Q: What does DFT (r2SCAN) give for Sr2InGa2 (space group C2/m)?
A: The unscreened plasma frequency is 2.62 eV, the RMS Fermi velocity is 4.09 ×10⁵ m/s, the electrical resistivity times electron MFP is 31.7 ×10⁻¹⁶ Ω m², the minimum plasma energy ħω_p is 1.88 eV, the maximum plasma frequency is 3.35 eV and the product of bulk resistivity and mean free path (ρ0λ) along the optimal axis is 19.0 ×10⁻¹⁶ Ω m².

Q: What does DFT (r2SCAN) give for La2Pd6Ge3 (space group P-62m)?
A: The unscreened plasma frequency is 3.19 eV, the RMS Fermi velocity is 3.38 ×10⁵ m/s, the electrical resistivity times electron MFP is 20.3 ×10⁻¹⁶ Ω m², the minimum plasma energy ħω_p is 3.18 eV, the maximum plasma frequency is 3.21 eV and the product of bulk resistivity and mean free path (ρ0λ) along the optimal axis is 17.1 ×10⁻¹⁶ Ω m².